Q: What does optB88-vdW give for ZrN [P6₃/mmc] (remark: doubtful)?
A: The mean magnitude of the group velocity on the Fermi surface is 5.573 10⁵ m/s.